First-principles data

Al(MeCp)(CH3)2 adsorbed on Al-terminated D023-ZrAl3(110) by r2SCAN+rVV10//rev-vdW-DF2 (remark: the same calculation in rev-vdW-DF2 missed its lab check on binding energies; some starts fell apart, so it may be short-lived) => harmonic free energy of adsorption at 10 Pa (200 °C) -0.16 eV, harmonic free energy of adsorption at 10 Pa (300 °C) 0.15 eV, harmonic free energy of adsorption at 10 Pa (400 °C) 0.45 eV
CH2CCHCHCHCCH/Rh(100) by r2SCAN+rVV10//rev-vdW-DF2 (remark: the same calculation in rev-vdW-DF2 missed its lab check on binding energies) => harmonic free energy of adsorption at 10 Pa (200 °C) -5.69 eV, harmonic free energy of adsorption at 10 Pa (300 °C) -5.33 eV, harmonic free energy of adsorption at 10 Pa (400 °C) -4.98 eV
Ru(EtCp)2 adsorbed on Al/Ru-terminated RuAl(110) by r2SCAN+rVV10//rev-vdW-DF2 (remark: the same calculation in rev-vdW-DF2 missed its lab check on binding energies; the slab's lower magnetic state isn't used) => harmonic free energy of adsorption at 10 Pa (200 °C) -0.17 eV, harmonic free energy of adsorption at 10 Pa (300 °C) 0.12 eV, harmonic free energy of adsorption at 10 Pa (400 °C) 0.40 eV